Q: What does DFT (r2SCAN) give for the (01-12) facet of HfNb3C4 (P-3m1)?
A: The work function is 4.69 eV.

Q: What does DFT (PBEsol) give for the (130) facet of Cu3Pt6SiB3S14 (P222_1)?
A: The work function is 5.64 eV.

Task: estimate the DFT (r2SCAN) result for the (11-20) facet of YInAl (P6_3/mmc).
Answer: work function 4.16 eV

Q: What does DFT (r2SCAN) give for the (110) facet of LiIn2Ga4 (Fmmm)?
A: The work function is 4.10 eV.

Q: What does DFT (r2SCAN) give for the (101) facet of TaPdPt2 (Pmmn)?
A: The work function is 5.10 eV.

Task: estimate the r²SCAN+rVV10 result for the (112) facet of InSn (P4/mmm).
Answer: work function 4.09 eV

Task: estimate the DFT (r2SCAN) result for the (001) facet of NaAgAl3Si (P4/nmm).
Answer: work function 2.24 eV

Task: estimate the DFT (r2SCAN) result for the (10-11) facet of NaSn4As3 (R-3m).
Answer: work function 4.15 eV

Task: estimate the DFT (r2SCAN) result for the (310) facet of Sc3GaC (Pm-3m).
Answer: work function 3.12 eV

Task: estimate the DFT (r2SCAN) result for the (112) facet of MnFe3Ga (P2_1/m).
Answer: work function 4.49 eV

Q: What does r²SCAN+rVV10 give for the (110) facet of PaOs3B (Pm-3m)?
A: The work function is 4.54 eV.

Q: What does DFT (r2SCAN) give for the (131) facet of Co5Pt (Cmmm)?
A: The work function is 5.00 eV.